Formula; Space group; Case; Functional; Result
NbW3; P4/mmm, no. 123; -; WC; "density of states within about 0.2 eV of the Fermi level 0.390 states/eV per atom; mean Fermi velocity 7.806 10⁵ m/s"
Y3CoNi2; P4/mmm, no. 123; -; PBEsol+SOC; "density of states within about 0.2 eV of the Fermi level 0.650 states/eV per atom; largest spin moment on one atom 0.761 μB; largest orbital moment on one atom, in size 0.056 μB"
Ti2AuZn; I4/mmm, no. 139; -; DFT (LDA); "density of states within about 0.2 eV of the Fermi level 1.123 states/eV per atom; mean Fermi velocity 3.836 10⁵ m/s"
TiAlO3; R-3, no. 148; -; AM05; "density of states within about 0.2 eV of the Fermi level 0.398 states/eV per atom; spin polarisation near the Fermi level 96.23 %; largest spin moment on one atom 0.864 μB"
WMoAl2; Pm, no. 6; keeping the WMoNi2 lattice; DFT (r2SCAN); "density of states within about 0.2 eV of the Fermi level 0.415 states/eV per atom; Drude plasma energy (mean over directions) 5.711 eV; resistivity times mean free path, ρλ (mean over directions) 9.915 10⁻¹⁶ Ω m²"
TaW2C2; Immm, no. 71; -; DFT (r2SCAN); density of states within about 0.2 eV of the Fermi level 0.309 states/eV per atom
PdAl4Si; R-3m, no. 166; -; DFT (PBEsol); "density of states within about 0.2 eV of the Fermi level 0.320 states/eV per atom; Drude plasma energy (mean over directions) 6.005 eV; Drude plasma energy (in the basal plane) 6.780 eV; Drude plasma energy (along c) 4.027 eV; resistivity times mean free path, ρλ (mean over directions) 12.42 10⁻¹⁶ Ω m²; resistivity times mean free path, ρλ (in the basal plane) 9.912 10⁻¹⁶ Ω m²"
YCo2Ge2; I4/mmm, no. 139; (001) plane strained biaxially by -1.5%; BEEF-vdW; "density of states within about 0.2 eV of the Fermi level 0.572 states/eV per atom; energy relative to the unstrained cell 4.163 meV/atom; mean in-plane stress, positive in tension -3.150 GPa"
Sc2MgZn; P4/mmm, no. 123; keeping the Sc2AgZn lattice; AM05; "density of states within about 0.2 eV of the Fermi level 1.089 states/eV per atom; mean Fermi velocity 2.139 10⁵ m/s"
Sc3Zn2Ga; P-3m1; -; DFT (r2SCAN); "density of states within about 0.2 eV of the Fermi level 0.678 states/eV per atom; Drude plasma energy (mean over directions) 3.586 eV; Drude plasma energy (in the basal plane) 3.622 eV; Drude plasma energy (along c) 3.515 eV; resistivity times mean free path, ρλ (mean over directions) 15.41 10⁻¹⁶ Ω m²; resistivity times mean free path, ρλ (in the basal plane) 15.11 10⁻¹⁶ Ω m²"
Ru4NiAu; P4/mmm, no. 123; -; r²SCAN+rVV10; "density of states within about 0.2 eV of the Fermi level 1.030 states/eV per atom; spin polarisation near the Fermi level -9.78 %; largest spin moment on one atom 0.622 μB"
Si5C2Ge2Sn; R3m; -; hybrid DFT (HSE06); density of states within about 0.2 eV of the Fermi level 0.153 states/eV per atom
Y2HfTi3Ir4; C222, no. 21; -; OFR2; density of states within about 0.2 eV of the Fermi level 0.985 states/eV per atom
BaZn; Cmcm, no. 63; -; r²SCAN+SOC; "density of states within about 0.2 eV of the Fermi level 0.806 states/eV per atom; mean Fermi velocity 3.250 10⁵ m/s"
VZn2; P6/mmm, no. 191; keeping the VCu2 lattice; DFT (LDA); "density of states within about 0.2 eV of the Fermi level 1.075 states/eV per atom; mean Fermi velocity 3.144 10⁵ m/s; spin polarisation near the Fermi level 18.44 %; largest spin moment on one atom 0.669 μB"
NiZnTe; P4/nmm; -; DFT (PBEsol); "density of states within about 0.2 eV of the Fermi level 0.271 states/eV per atom; Drude plasma energy (mean over directions) 2.308 eV; Drude plasma energy (in the basal plane) 2.316 eV; Drude plasma energy (along c) 2.291 eV; resistivity times mean free path, ρλ (mean over directions) 40.21 10⁻¹⁶ Ω m²; resistivity times mean free path, ρλ (in the basal plane) 40.91 10⁻¹⁶ Ω m²"